{"compound": "porous OSG low-k dielectric (SiCOH) with Si:CH3 = 3:2 (represented by Si₂₇C₁₈O₄₅H₅₄)", "system": "one CH4 molecule", "method": "transition-state theory on r²SCAN on r²SCAN+rVV10 geometries", "remark": "not checked against measurements; the glass is a bond-switching model; uncertain by an order of magnitude or more; a real film may be far more permeable; in some cells a lower path may be missing, or the top is approximate, as no saddle converged, or one of the path's saddles is unconfirmed, so the barrier may be too low, or the gas only turns or shifts at the saddle, or what the saddle joins is unconfirmed", "dilute-gas permeability at 25 °C (log10 of the value in mol/(m s Pa), median of 5 cells)": -13.9, "dilute-gas permeability at 200 °C (log10 of the value in mol/(m s Pa), median of 5 cells)": -13.5, "dilute-gas permeability at 400 °C (log10 of the value in mol/(m s Pa), median of 5 cells)": -13.2}
{"compound": "amorphous SiO2 of ordinary density, built by bond switching", "system": "one NH3 molecule, at one cell's bottleneck, in a ring of 7 Si and 7 O atoms, centred 2.33 Å from the nearest atom of the undisturbed glass, closest contact H to O 1.99 Å", "method": "transition-state theory on r²SCAN+rVV10", "remark": "not checked against measurements; the glass is a bond-switching model; uncertain by an order of magnitude or more; a real film may be far more permeable", "log10 of that cell's dilute-gas permeability in mol/(m s Pa) at 200 °C": -21.7, "log10 of that cell's dilute-gas permeability in mol/(m s Pa) at 400 °C": -19.8, "log10 of that cell's dilute-gas permeability in mol/(m s Pa) at 900 °C": -17.7}
{"compound": "amorphous SiOCN with 11 at.% H (Si₄₀O₄₀N₁₈C₁₀H₁₄ model)", "system": "one HCl molecule, bottleneck of one cell, ring = 7 Si + 2 N + 5 O, d(bottleneck center–nearest atom) = 1.75 Å in the unperturbed host, guest–host d_min = 1.84 Å for H···O", "method": "transition-state theory on r²SCAN+rVV10", "remark": "not checked against measurements; the glass is a bond-switching model; for the intact gas, which may also react with the glass; uncertain by an order of magnitude or more; a real film may be far more permeable", "log10 of that cell's dilute-gas permeability in mol/(m s Pa) at 200 °C": -44.5, "log10 of that cell's dilute-gas permeability in mol/(m s Pa) at 400 °C": -35.9}
{"compound": "hydrogenated amorphous silicon carbide (a-SiC:H, 42 at.% H, Si₄₀C₄₄H₆₀ cell)", "system": "one triplet O2 molecule, bottleneck of one cell, d(center–nearest atom) = 1.3 Å in the unperturbed host, guest–host d_min = 2.06 Å for O···H", "method": "transition-state theory on r²SCAN+rVV10", "remark": "not checked against measurements; the glass is a bond-switching model; the search can miss sites where the gas takes an electron or reacts; uncertain by an order of magnitude or more; a real film may be far more permeable", "log10 of that cell's dilute-gas permeability in mol/(m s Pa) at 25 °C": -28.6, "log10 of that cell's dilute-gas permeability in mol/(m s Pa) at 200 °C": -23.6, "log10 of that cell's dilute-gas permeability in mol/(m s Pa) at 400 °C": -21.0}
{"compound": "Si₃₂C₁₆O₄₈H₃₂ model of organosilicate glass (SiCOH) in which one bridge in four is CH₂", "system": "one Kr atom", "method": "transition-state theory on PBE0-D3(BJ) on r²SCAN+rVV10 geometries", "remark": "not checked against measurements; the glass is a bond-switching model; uncertain by an order of magnitude or more; a real film may be far more permeable", "dilute-gas permeability at 200 °C (log10 of the value in mol/(m s Pa), median of 5 cells)": -24.0, "dilute-gas permeability at 400 °C (log10 of the value in mol/(m s Pa), median of 5 cells)": -21.1}